* HfMnO4 (space group P2/c), (010) slab, 10.3 Å thick: r²SCAN (remark: not the ground state) magnetic moment per atom 0.50 μB per atom
* NiF5 (space group C2/c): LDA magnetic moment per atom 0.19 μB per atom
* IrCu3Al6, (11-20) film, ca. 8 Å thick, outermost aluminum exchanged for titanium: GGA-PBEsol magnetic moment per atom 0.04 μB per atom
* SrAgVTe3 (space group P21/m): r²SCAN magnetic moment per atom 0.34 μB per atom
* DyNiIn2 (space group Cmcm): HSE06 magnetic moment per atom 1.31 μB per atom
* α-gadolinium sesquisulfide, (001) slab, 15.1 Å thick: r²SCAN magnetic moment per atom 2.80 μB per atom
* SrMnSb2 (space group P4/nmm): LDA (remark: not the ground state) magnetic moment per atom 0.75 μB per atom
* NdP (space group Fm-3m), (001) surface, 5.8 Å film: BLYP+U magnetic moment per atom 1.51 μB per atom
* RuCo2CuAl4 (space group I4/mmm), (100) slab, 5.9 Å thick: HSE06 magnetic moment per atom 0.32 μB per atom
* Mn5Ga6 (space group Immm), (010) surface, 9.2 Å film: BEEF-vdW magnetic moment per atom 1.43 μB per atom
* Cr3NAs (space group I4/mcm), (100) slab, 7.9 Å thick: GGA-PBEsol (remark: doubtful: the cells may be in different spin or electronic states, so their differences needn't come from the stated change) magnetic moment per atom 0.48 μB per atom
* wolframite-type nickel molybdate (space group P2/c), (001) slab, 4.9 Å thick: HSE06 (remark: not the ground state) magnetic moment per atom 0.33 μB per atom
* CoPt5 (space group P-62m), (10-10) slab, 4.1 Å thick: WC magnetic moment per atom 0.69 μB per atom
* Sc2MnRh3 (space group P-3m1), (11-20) surface, 8.8 Å film: GGA-PBEsol magnetic moment per atom 0.71 μB per atom
* CoPt4Zn (space group P4/mmm), (110) slab, 5.8 Å thick: GGA-PBEsol magnetic moment per atom 0.47 μB per atom
* Cr4N (space group Fdd2), (010) surface, 4.6 Å film: EV93 (remark: doubtful) magnetic moment per atom 0.21 μB per atom
* Fe2Sb3 (space group R-3c), (10-11) slab, 7.8 Å thick: AM05 magnetic moment per atom 0.64 μB per atom
* NaMnCl3 (sodium manganese trichloride) (space group R-3), (0001) slab, 12.3 Å thick: HSE03 magnetic moment per atom 1.00 μB per atom
* LaCoSnN (space group P4/nmm): GGA-PBEsol magnetic moment per atom 0.09 μB per atom
* Cs2TlMnCl6, (110) film, around 8 Å in thickness, indices relative to the ordered structure's axes, outermost Cl exchanged for I: HSEsol magnetic moment per atom 0.40 μB per atom
* ScHfIrCo (space group F-43m), (110) slab, 9.0 Å thick: LDA magnetic moment per atom 0.02 μB per atom
* Mn2VCr3W2O16 (space group Imm2): r²SCAN (remark: not the ground state) magnetic moment per atom 0.71 μB per atom
* Ru2RhCo4 (space group Cm): r²SCAN magnetic moment per atom 1.20 μB per atom
* In2MnTeO8 (space group Cmmm), (100) slab, 9.9 Å thick: GAM magnetic moment per atom 0.14 μB per atom
* Rh2Ni3, (0001) film, parent-cubic {111} orientation, with a thickness of about 10 Å: HISS magnetic moment per atom 0.89 μB per atom
* Cr2Co2Ni3Pt (space group Fmmm): r²SCAN magnetic moment per atom 1.05 μB per atom
* Ca2Fe2O4BrCl (space group Cm): MS-B86bl magnetic moment per atom 1.00 μB per atom
* MnAu2Ag6 (space group C2/m): LDA magnetic moment per atom 0.46 μB per atom
* LiRaFeF6 (space group P312), (11-20) slab, 8.0 Å thick: HISS magnetic moment per atom 0.56 μB per atom
* FeCo5Ni12 (space group Cmmm), (010) slab, 10.5 Å thick: r²SCAN magnetic moment per atom 1.15 μB per atom
* Fe7Ni3, (100) film, parent-cubic {110} orientation, with a thickness of about 13 Å: HSE06 magnetic moment per atom 2.31 μB per atom
* Mn2CrCGe (space group I4/mcm), (100) slab, 7.8 Å thick: HSE06 magnetic moment per atom 1.77 μB per atom